Simulation summary

formula  space group  case  theory  remark  result
ordered BaSe1.5S0.5  P1, no. 1  -  GGA-PBEsol  -  directionally averaged hole effective mass (harmonic mean) 1.117 m_e; G_H 12.93 GPa; polycrystalline Young's modulus (Hill) 34.71 GPa; highest Γ-point phonon frequency of the simulation cell 333.1 1/cm; energy relative to the composition-weighted average of BaS2 and BaSe2 in their C2/c forms 11.50 meV atom⁻¹; ν_VRH 0.342
LaMnIn5  P4/mmm, no. 123  -  LDA  -  calculated band-gap energy 0.00 eV
A15 Mo3Pt  Pm-3n  Ir substituting for Pt, 12.5% Ir  rev-vdW-DF2  doubtful  electronic density of states near the Fermi level (within about 0.4 eV) 1.042 states/eV per atom
La2IrRhB2N2  P-4m2  (001) surface, 22.5 Å film  HSE  -  calculated band-gap energy 0.00 eV
YScPd(001) surface  Pnma, no. 62  film thickness 8.3 Å  WC  -  calculated band-gap energy 0.00 eV
Bi2Sb2S3Se3  -  neutral Va_{Se} defect (next to 3 Bi and 2 Sb) in a sheet, 30-atom supercell, referenced to the pure elements  SevenNet-l3i5 (machine-learned potential)  -  defect formation energy 1.12 eV
Fe5Pt2PdNi2  P4/mmm, no. 123  -  r²SCAN+rVV10  -  electronic density of states near the Fermi level (within about 0.4 eV) 0.666 states/eV per atom; spin polarization around the Fermi energy -57.53 %; largest on-site spin moment 3.245 μ_B
NaAsS2(001) surface  C2/c, no. 15  film thickness 5.5 Å  rev-vdW-DF2  -  E_vac − E_CBM 4.09 eV
Co2Ni3Cu(0001) surface  P-3m1, no. 164  film thickness 18.2 Å  EAM (force field)  -  γ_surf 1.69 J m⁻²
WHfTe2S2  Cm, no. 8  -  rSCAN  doubtful: it includes the strain energy of another functional's geometry  enthalpy of formation -0.75 eV atom⁻¹
Zr4GaCo  I422, no. 97  -  GGA-PBEsol  -  average volume per atom 18.5 Å3/atom
Mg2InSbN4  Pmn2_1, no. 31  As_{Sb} defect, on 1 of 4 sublattice sites  r²SCAN  -  a-axis length 6.775 angstrom; cell length b 5.906 angstrom; cell parameter along the c axis 5.451 angstrom; average distance from the dopant site to its 4 nearest neighbors 1.822 angstrom; relative change in volume per atom -2.088 %
InGa3Te3S  P3m1  neutral Te interstitial, 32-atom cell, from the pure elements  MACE-MPA-0 (machine-learned potential)  doubtful: it includes the strain energy of another functional's geometry  defect formation energy 2.03 eV
ZrTiSn  P4/nmm, no. 129  -  HSE  -  electronic density of states near the Fermi level (within about 0.4 eV) 0.685 states/eV per atom
α-copper gallium oxide  -  Ru_{Ga} defect, dopant: Ru, 14.3%  LDA+U  -  net spin magnetisation per cell 1 μ_B; largest on-site spin moment 0.752 μ_B
LuCd  -  (110)-oriented slab, around 13 angstroms thick, outermost cadmium swapped out for mercury  HSE  -  electronic density of states near the Fermi level (within about 0.2 eV) 0.460 states/eV per atom
BaRhPdSb2(100) surface  P4/nmm, no. 129  film thickness 4.7 Å  optB88-vdW  -  electronic density of states near the Fermi level (within about 0.2 eV) 0.575 states/eV per atom
ReSi11N16  P1, no. 1  -  HSE  doubtful  largest on-site spin moment 0.491 μ_B
WPd5Cu4  P4/mmm, no. 123  neutral Va_{Cu} defect (site 2 of 2), 40-atom supercell, referenced to the pure elements  r²SCAN+SOC  doubtful: it includes the strain energy of another functional's geometry  defect formation energy 1.30 eV
AgIn6Au5Sn3  P1, no. 1  neutral Au_{In} defect (site 5 of 6), 30-atom supercell, referenced to the pure elements  r²SCAN  -  defect formation energy 0.63 eV
SbTeBr  P3m1, no. 156  As_{Te} defect, on 1 of 9 sublattice sites  r²SCAN+D3(BJ)  doubtful  energy of substitution 0.94 eV
ZrCd3(111) surface  Pm-3m, no. 221  film thickness 12.5 Å  r²SCAN  -  electronic density of states near the Fermi level (within about 0.2 eV) 0.804 states/eV per atom
Fe2Al(110) surface  I4_1/amd, no. 141  film thickness 5.0 Å  r²SCAN  -  net magnetization 1.81 μB per atom
NbPd14Ag  P4/mmm, no. 123  neutral Va_{Pd} defect (site 3 of 5), 32-atom supercell, referenced to the pure elements  vdW-DF  doubtful: it includes the strain energy of another functional's geometry  defect formation energy 0.89 eV
Fr3As(0001) surface  P6_3/mmc, no. 194  film thickness 5.7 Å  GGA-PBEsol  doubtful  work function φ 1.87 eV
Ca2C2At(010) surface  C2/c, no. 15  film thickness 8.5 Å  SG4  -  calculated band-gap energy 0.00 eV
ordered CdSe0.5Te0.5(100) surface  Pmn2_1, no. 31  film thickness 6.7 Å  SevenNet-0 (machine-learned potential)  -  γ_surf 0.21 J m⁻²
InGaSSe(100) surface  Pmn2_1, no. 31  film thickness 9.7 Å  LDA  doubtful: it includes the strain energy of another functional's geometry  γ_surf 0.66 J m⁻²
AuAgIn  -  (001)-oriented slab, around 9 angstroms thick, outermost gold swapped out for nickel  GGA-PBEsol  -  mean NN distance 2.547 angstrom; separation of the outermost nuclei along the surface normal 6.160 angstrom; distance from a substituted site to the nearest host atom in the film 2.528 angstrom
chalcopyrite zinc silicon arsenide  -  Hf_{Zn} defect, dopant: Hf, 10%  BEEF-vdW  -  net spin magnetisation per cell 1.926 μ_B; largest on-site spin moment 0.747 μ_B
In5Ga2AsSb6  Cm  Ge substituting for Ga (next to 1 As and 3 Sb), 1 in 6  vdW-DF2  doubtful: it includes the strain energy of another functional's geometry  energy of substitution 0.52 eV
Hg2Zn3Se4Te(010) surface  R3m, no. 160  film thickness 6.3 Å  r²SCAN  -  E_vac − E_CBM 4.19 eV